DFT results

formula  symmetry  system  functional  remark  formation energy [eV]
LiBa₃Ta₂O₉  P3̄m1, No. 164  neutral vacant barium site (site 1 of 2), relative to the pure elements, supercell of 30 atoms  LAK  doubtful: it includes the strain energy of another functional's geometry  10.17
CsAgO  I4/mmm, No. 139  neutral interstitial oxygen, relative to the pure elements, supercell of 36 atoms  DFT (PBEsol)  -  0.05
FePd₇  Fm3̄m, No. 225  neutral iron antisite on the palladium site (next to 12 Pd), supercell of 32 atoms, under iron-rich conditions  DFT (PBEsol)  -  -0.67
Sc₂GaAlN₄  I4̄, No. 82  neutral interstitial nitrogen, relative to the pure elements, supercell of 32 atoms  MACE-MPA-0 (machine-learned potential)  -  1.77
RbKLi₂Se₂  P4mm, No. 99  neutral potassium antisite on the rubidium site, relative to the pure elements, supercell of 48 atoms  HSE06 hybrid DFT  doubtful: it includes the strain energy of another functional's geometry  -0.10
Au₂AgIn₂Sn  P4̄m2, No. 115  neutral indium antisite on the silver site, relative to the pure elements, supercell of 24 atoms  MACE-MPA-0 (machine-learned potential)  -  -0.49
YSc₂Zn  P4mm, No. 99  neutral vacant zinc site, relative to the pure elements, supercell of 32 atoms  r2SCAN meta-GGA  -  1.55
Ca₂Zn₆Si₃  P31m, No. 157  neutral zinc antisite on the calcium site, relative to the pure elements, supercell of 33 atoms  HSE06 hybrid DFT  doubtful: it includes the strain energy of another functional's geometry  3.13
UWB4  Cmmm  neutral W vacancy, 24-atom cell, from the pure elements  DFT-LDA  doubtful: it includes the strain energy of another functional's geometry  2.44
LaZr₂NbO₈  I4̄, No. 82  neutral niobium antisite on the zirconium site (4-fold site), relative to the pure elements, supercell of 24 atoms  HSE06 hybrid DFT  doubtful: it includes the strain energy of another functional's geometry  3.37
Y2RuIn3  P63/mmc  neutral Ru interstitial, 36-atom cell, from the pure elements  WC  doubtful: it includes the strain energy of another functional's geometry  1.82
Zr6AlTe2  P31m  neutral Zr-on-Te antisite, 27-atom cell, from the pure elements  PET-OMAD-S (machine-learned potential)  -  3.37
Zr₃V₂C₅  C2/m, No. 12  neutral vacant carbon site (next to 1 V and 5 Zr), relative to the pure elements, supercell of 30 atoms  DFT (PBEsol)  -  0.28
Mo₃VS₅Se₃  Pm, No. 6  neutral vacant molybdenum site (site 1 of 3), relative to the pure elements, supercell of 24 atoms  rVV10  -  4.79
Mg5MnS6  C2/m  neutral Mg vacancy (site 2 of 3), 36-atom cell, from the pure elements  HSE06 hybrid DFT  -  4.77
LiSrCrF₆  P312, No. 149  neutral interstitial fluorine, relative to the pure elements, supercell of 27 atoms  DFT (PBEsol)  -  -0.98
Y₂Zn₂In  P4/mbm, No. 127  neutral carbon in an interstitial position, relative to the pure elements, supercell of 30 atoms  HSE06 hybrid DFT  doubtful: it includes the strain energy of another functional's geometry  1.16
Sb₆S₂Se₄Te₃  P1, No. 1  neutral vacant selenium site (site 1 of 4), relative to the pure elements, supercell of 30 atoms  SevenNet-l3i5+D3(BJ) (machine-learned potential)  doubtful: it relaxed to a cell whose proportions differ from the given one's by over 8%  1.34
TaCuGe  Pnma, No. 62  neutral tantalum antisite on the copper site, relative to the pure elements, supercell of 24 atoms  r2SCAN meta-GGA  -  1.01
In3GaAl2Sb6  P2  neutral In vacancy (site 2 of 2), 24-atom cell, from the pure elements  DFT-LDA  doubtful: it includes the strain energy of another functional's geometry  2.58
In₄Al₃P₃As₄  P1, No. 1  neutral vacant phosphorus site (site 3 of 3), relative to the pure elements, supercell of 42 atoms  DFT (PBEsol)  doubtful  2.46
CrAsSe  Pca21  neutral Se vacancy, 24-atom cell, from the pure elements  DFT-LDA  doubtful: it includes the strain energy of another functional's geometry  3.25
In₂Ga₃BAs₆  Pmm2, No. 25  neutral gallium antisite on the indium site (site 1 of 2), relative to the pure elements, supercell of 24 atoms  HSE06 hybrid DFT  doubtful: it includes the strain energy of another functional's geometry  -0.39
Sc4IrPt2Zn  R-3m  neutral Sc-on-Pt antisite, 32-atom cell, from the pure elements  HSE06 hybrid DFT  doubtful: it includes the strain energy of another functional's geometry  3.56